First-principles data

According to optB88-vdW//rev-vdW-DF2, HCl* dissociation to Cl* and H* on the Al-terminated Al3Ta(110) surface (remark: not checked against measurements) has a reaction energy for separately adsorbed reactants and products of -1.34 eV.
At the HSE06 on r2SCAN geometries level, an O atom (bonded to 1 In, 1 Ga and 2 Zn; 2.95 Å from the defect) at an O vacancy holding one H (charge +1; as H on metal; the missing O was bonded to 2 In and 1 Ga; nearest metals Ga at 1.7 Å, In at 2.2 Å, In at 2.3 Å, Zn at 2.7 Å and Zn at 3.5 Å) in amorphous multicomponent oxide with In, Ga and Zn cations in a mole ratio of 4:2:3 (remark: such values missed their lab check; a learned potential made the glass; the sign means little, as η is near 1) shows a C_Q(¹⁷O) of -4.06 MHz.
According to RPBE + transition-state theory with a kT/h prefactor, a near-interface dangling-bond defect on a Si atom bonded to three O atoms, in SiO2 on (001) silicon (model 3) (3.6 Å into the amorphous SiO2 from interface 2, total charge 0, reaction: Si• + HCl → Si-Cl + H) (remark: one path at one site in one model; the released atom ends up bonded, not free; not checked against measurements) has a log10 of the forward rate constant (s⁻¹) from the ZPE-corrected barrier at 125 °C of 6.6 and a log10 of the forward rate constant (s⁻¹) from the ZPE-corrected barrier at 400 °C of 9.4.
According to r2SCAN, Al0.75Sc0.25N in the NaCl (B1) structure containing 2.08% lanthanum on the metal sites (fully relaxed, single Al35Sc12LaN48 SQS) (remark: the same calculation in r2SCAN+rVV10 missed its lab check) has a total energy relative to the wurtzite structure of 261.9 meV per formula unit.
According to LAK on r2SCAN geometries, a Zn atom (bonded to 4 O; 3.34 Å from the defect) at an O vacancy holding one H (charge -1; as H on metal; the missing O was bonded to 1 In, 2 Ga and 1 Zn; nearest metals Ga at 2.0 Å, Zn at 2.0 Å, Ga at 2.2 Å, In at 2.4 Å and Zn at 3.3 Å) in amorphous InGaZnO4 (remark: such values missed their lab check; a learned potential made the glass; it may ionize in a larger cell; metals trap two of the electrons, and in HSE06 such forms are almost never as stable as charge +1) has a ⁶⁷Zn quadrupolar coupling constant C_Q of -21.8 MHz.
According to r2SCAN+rVV10, GaCl3 adsorbed on α-cristobalite SiO2(101) with 2.4 OSiMe3 and 2.4 OH per nm² (coverage 0.61 per nm², intact) (remark: distant slab atoms move, so it may depend on the cell's size; one of several forms of this termination) has a Bader net charge on the adsorbed molecule or its fragments of -0.05 e and an adsorption-induced vacuum level shift of 0.50 eV.
At the transition-state theory on rev-vdW-DF2//r2SCAN+rVV10 level, the reaction [CH3O3S]* + Mo(CO)6 → [CH3O3S]Mo(CO)5* + CO at a full inhibitor layer of methanesulfonic acid (bound by MeSO3H + NH2* → CH3SO3* + NH3; 3.4 per nm²), less one molecule per cell, on non-crystalline Si3N4 with 4.3 surface NH2 and 4.3 surface NH per square nanometer (lateral cell area 1.16 nm², under 10 Pa of gas) (remark: not checked against measurements; its edge-sharing tetrahedra may be unusually reactive; one patch of a glass that a learned potential made; the slab has a lower form; with estimated vibrations) shows an Arrhenius parameter Ea for the rate constant from the adsorbed state at 250 °C of 1.64 eV, a log10 of the rate constant from the adsorbed state in s⁻¹ at 250 °C of -3.0, a log10(k_−1/s⁻¹) for the reverse step at 250 °C of 10.2 and a log10 of the reactive uptake coefficient at 250 °C of -14.9.
According to r2SCAN, polar orthorhombic (Pca21) HfO2 with Ba on 3.12% of the cation sites and compensating vacancies on 1.56% of the O sites ((111) film at -2% biaxial strain, one quasi-random Hf31BaO63 cell) (remark: not checked against measurements) has a cell parameter a of 5.222 angstrom, a unit-cell edge b of 4.997 angstrom and a unit-cell edge c of 5.050 angstrom.
According to r2SCAN+rVV10, In-doped monoclinic HfO2 (P21/c) with In on 6.25% of cation sites and charge-compensating vacancies on 1.56% of O sites (film constrained in plane to the (111) net of the polar phase, biaxially strained by -2%, own lowest-energy orientation, alloy modeled by one Hf30In2O63 SQS) (remark: the monoclinic phase is strongly distorted) has a mean BEC of In of 3.51 e, a mean BEC of Hf of 5.14 e and a mean BEC of O of -2.56 e.
At the HSE06 + Boltzmann transport with a constant relaxation time level, Rh3In2S2 (R-3m) (r2SCAN structure) (remark: the same calculation in r2SCAN missed its lab check on Hall coefficients for a constant mean free path) shows a weak-field ordinary Hall coefficient at 295 K with the magnetic field along the a axis of 6.15 ×10⁻¹⁰ m³/C, a low-field ordinary Hall coefficient RH at 295 K for B ∥ c of 8.69 ×10⁻¹⁰ m³/C and a directional mean of the ordinary Hall coefficient for ωcτ ≪ 1 at 295 K (RH < 0 for electrons) of 7.00 ×10⁻¹⁰ m³/C.
At the DD-r2SCAN level, a W dopant on an Al site (W(Al)) in alpha-aluminum(III) oxide (R-3c, #167) (ground-state configuration in each charge state) (remark: not checked against measurements) shows a V_rel (q = 0) of 9.8 Å³.
According to r2SCAN+rVV10 on r2SCAN geometries, the recoil ejection of F from the surface of fluorinated MgO(111), with 13.1 bridging F per nm² (PKA: outermost F with 3 F–Mg bonds to the surface, direction: outward normal, cell: 0.91 nm², temperature: 0 K) (remark: not checked against measurements) has an energy cost of removing a neutral fluorine atom with all atomic positions fixed of 8.05 eV.
According to transition-state theory on HSE06-D3(BJ)//r2SCAN+rVV10 with a ωB97M-V cluster correction, the reaction GeCl2(g) + H* → GeHCl2* (insertion in a surface bond) at a surface Ge atom next to Ge on H-covered Si(001)-2×1 (2.36 nm² cell) (remark: not checked against measurements) has a log10 of the rate constant (s⁻¹) for reaction from the adsorbed state at 800 °C of 6.5 and a log10 of the rate constant (s⁻¹) for reaction from the adsorbed state at 1000 °C of 7.5.
At the r2SCAN level, tellurium on a niobium site at a coherent twin boundary (CTB) on (112) in Nb (columbium) (Im-3m, #229) (translated along the interface relative to the ideal geometry) (remark: not checked against measurements; the reference site may not be converged) shows a segregation energy at the site closest to the fault plane (negative = bound) of -0.092 eV.
At the rev-vdW-DF2 level, cyclo[C(CH2CH3)CH2CH2CH2CH2] adsorbed on Ni/Si-terminated NiSi(010) (axes b < a < c) (remark: this method missed its lab check) shows a ΔE_form (ref. CH4(g) and H2(g)) of 4.12 eV.
At the harmonic transition-state theory on rev-vdW-DF2 level, the reaction CH3C(N)CHO* → CH3C(CH)N* + O* on Cu(111) (remark: this method missed its lab check on barriers) shows a log10 of the forward rate constant in s⁻¹ at 200 °C of -8.5, a log10 of the forward rate constant in s⁻¹ at 300 °C of -4.8, a log10 of the forward rate constant in s⁻¹ at 400 °C of -2.2 and a log10 kb (s⁻¹ per site, unit coverages) at 300 °C of 3.9.
According to PBEsol, interstitial B at the coincidence interface of RuAl(110) with N-terminated TiN(111) (one solute atom per 1.64 nm², matched at 13:21 surface cells, rotated by 11.3°, TiN strained by 1.7% and -1.2%) (remark: the same calculation in r2SCAN missed its lab check; an idealized interface, with no sites tried inside the TiN) has a Rice-Wang change in work of separation per solute atom, solute on the RuAl fracture surface (negative if embrittling) of 0.14 eV.
According to HSE06, a N interstitial (N(i)) in AlN (aluminium nitride) (charge +2, spin 1/2, about C1 symmetry, nucleus: N with 4 Al at 1.82 to 1.91 Å, 2.84 Å from the atom with the most spin) has a nitrogen-14 hyperfine interaction tensor eigenvalue closest to zero of 3.63 MHz, an intermediate-magnitude principal value of the ¹⁴N hyperfine tensor of 3.64 MHz, a principal ¹⁴N hyperfine coupling constant of largest magnitude of 8.75 MHz and a core spin-polarisation contribution to the ¹⁴N Fermi contact term of -1.52 MHz.
According to r2SCAN on PBEsol geometries, Al lattice sites left vacant at random in PtAl (P213, #198) (concentration 12% on the aluminum sublattice, 6.2 per 100 sites overall) has a DOS at EF of 0.34 states/(eV atom).
According to r2SCAN + transition-state theory with r2SCAN vibrations, Rh on Si's site paired with one Si vacancy in RhSi (Pnma) (remark: this method missed its lab check on diffusion in compounds; a lower path may exist) has a log10(D_defect,a / cm² s⁻¹) at 300 °C of -15.4.
According to rev-vdW-DF2, an adlayer of CoCp on Si-terminated CoSi2(111) (lateral cell area: 1.12 nm²) has a φ (coverage 3.6 nm⁻²) of 3.86 eV and a Δq_Bader per adsorbate (mean, negative for electron gain) at 3.6 nm⁻² of -0.21 e.
According to rev-vdW-DF2, HI on clean Co(0001) (coverage 1.19 per nm², reacted: split into I (on Co) and H (on Co), 1 I-H bond opened) (remark: the same calculation in r2SCAN+rVV10 missed its lab check; other products may be lower) has a reactive adsorption energy E_ads vs. gas-phase adsorbate (more negative = stronger binding) of -2.63 eV.
According to r2SCAN-D4//ωB97X-D3(BJ), the gas-phase dissociative ionization e⁻ + MgCp(NCO) → MgCp + NCO⁺ + 2 e⁻ (remark: not checked against measurements) has a thermochemical threshold at 0 K of 16.43 eV.
At the transition-state theory on rev-vdW-DF2//r2SCAN+rVV10 (no better than guessing on published processes) level, the initial uptake of pentakis(dimethylamido)tantalum after the inhibitor acetic acid (100 Pa; a layer with a one-molecule gap in each cell wherever it stays) on clean (111) surface of copper in comparison with amorphous SiO2 bearing 4.1 OH per square nanometer (under 10 Pa of precursor) (remark: this method missed its lab check on sticking probabilities; first steps on ideal surfaces, not a film's selectivity; one patch of a glass that a learned potential made; the limits are for a further step that takes 1 s or no time; the slab has a lower form; this approach missed its lab check on selectivity; uptake on Cu(111) is rough; uptake on SiO2 is rough) shows a lower estimate of log10 of the relative uptake rate, Cu(111) vs. SiO2, at T = 150 °C of -14.0 and an upper limit of log10(R_Cu(111)/R_SiO2) for uptake at 150 °C of -12.4.